Calculated properties

* amorphous ternary oxide containing indium and zinc in a mole ratio of 2 to 1, metal atom (of those within 4 Å) whose 1s level changes most at an O vacancy (charge +2): LAK ΔSCF on r2SCAN geometries (remark: not checked against measurements; a learned potential made the glass; some sites include a lasting rearrangement of the glass) scatter (1σ) of the core-level Zn 2p binding-energy shift (over 11 sites where that is Zn) 0.35 eV
* amorphous indium gallium zinc oxide with an atomic ratio of In:Ga:Zn = 1:1:4, metal with a share of the trapped electrons at interstitial H (charge -1; with two electrons trapped on metals): HSE06 ΔSCF on r2SCAN geometries (remark: not checked against measurements; a learned potential made the glass; most sites may ionize in a larger cell; most sites include a lasting rearrangement of the glass; most sites are probably less stable than at charge +1) scatter (1σ) of the core-level Zn 2p binding-energy shift (over 15 sites where that is Zn) 0.28 eV
* InGaZnO$_{4}$ in a low-density amorphous state at 5.24 g/cm³, metal with a share of the trapped electrons at interstitial H (charge -1; with two electrons trapped on metals): r2SCAN ΔSCF (remark: not checked against measurements; a learned potential made the glass; some sites may ionize in a larger cell; most sites include a lasting rearrangement of the glass; most sites are probably less stable than at charge +1) scatter (1σ) of the core-level Zn 2p binding-energy shift (over 5 sites where that is Zn) 0.33 eV
* amorphous In-Ga-Zn oxide (In:Ga:Zn = 2:3:1), nearest metal to an H on metal at interstitial H (charge -1): HSE06 ΔSCF on r2SCAN geometries (remark: not checked against measurements; a learned potential made the glass; some sites include a lasting rearrangement of the glass; most sites probably have a lower form) scatter (1σ) of the core-level Zn 2p binding-energy shift (over 6 sites where that is Zn) 0.39 eV
* amorphous In-Ga-Zn oxide (In:Ga:Zn = 1:2:1), metal with a share of the trapped electrons at an O vacancy holding one H (charge -1; with two electrons trapped on metals): HSE06 ΔSCF on r2SCAN geometries (remark: not checked against measurements; a learned potential made the glass; some sites may ionize in a larger cell; most sites are probably less stable than at charge +1) scatter (1σ) of the core-level Zn 2p binding-energy shift (over 7 sites where that is Zn) 0.22 eV
* amorphous In-Ga-Zn oxide (In:Ga:Zn = 1:1:2), random atom, defect-free: r2SCAN ΔSCF (remark: not checked against measurements; a learned potential made the glass) scatter (1σ) of the core-level Zn 2p binding-energy shift (over 16 sites) 0.28 eV, core-level Zn 2p binding-energy shift (relative to its element's mean in the defect-free film, mean over the 11 sites where it's bonded to 4 O) -0.11 eV, core-level Zn 2p binding-energy shift (relative to its element's mean in the defect-free film, mean over the 5 sites where it's bonded to 5 O) 0.11 eV